Q: What does transition-state theory on optB88-vdW//r2SCAN+rVV10 (no better than guessing on published processes) give for the initial uptake of tricarbonyl(trimethylenemethane)ruthenium after the inhibitor butanal (100 Pa; a full layer wherever it stays) on clean (0001) surface of ruthenium in comparison with amorphous HfO₂ bearing 6.7 OH per square nanometer (precursor supplied at 10 Pa) (remark: r2SCAN+rVV10 missed its lab check on sticking probabilities; first steps on ideal surfaces, not a film's selectivity; one patch of a glass that a learned potential made; the limits are for a further step that takes 1 s or no time; this approach missed its lab check on selectivity; uptake on HfO2 is rough; uptake on Ru(0001) may be too high)?
A: The lower limit of log10 of the uptake rate on Ru(0001) over that on HfO2 (150 °C) is 0.2, the lower limit of log10 of the uptake rate on Ru(0001) over that on HfO2 (250 °C) is 0.2, the lower limit of log10 of the uptake rate on Ru(0001) over that on HfO2 (350 °C) is 0.3, the upper limit of log10 of the uptake rate on Ru(0001) over that on HfO2 (150 °C) is 2.1, the upper limit of log10 of the uptake rate on Ru(0001) over that on HfO2 (250 °C) is 2.2 and the upper limit of log10 of the uptake rate on Ru(0001) over that on HfO2 (350 °C) is 1.8.